DFT results

When RhPd9Cu2 (P4/mmm) is calculated with r2SCAN, the shear modulus is 60.3 GPa, the Young's modulus is 163 GPa, the Poisson ratio is 0.35, the density is 11.4 g/cm³, the hydrostatic bulk modulus is 182 GPa and the universal anisotropy index is 1.2.
We ran r2SCAN on Nb2Co3Zn (P63/mmc) and found that its shear modulus is 67.5 GPa, its Young's modulus is 180 GPa, its Poisson ratio is 0.34, its density is 8.73 g/cm³, its hydrostatic bulk modulus is 182 GPa and its universal anisotropy index is 0.72.
When CaPdZn2 (Cmcm) is calculated with r2SCAN, the shear modulus is 20.7 GPa, the Young's modulus is 55.8 GPa, the Poisson ratio is 0.35, the density is 6.15 g/cm³, the hydrostatic bulk modulus is 58.4 GPa and the universal anisotropy index is 0.86.
When Sc4RuAl3 (P4/mmm) is calculated with r2SCAN, the shear modulus is 57.4 GPa, the Young's modulus is 143 GPa, the Poisson ratio is 0.25, the density is 4.06 g/cm³, the hydrostatic bulk modulus is 93.5 GPa and the universal anisotropy index is 2.0.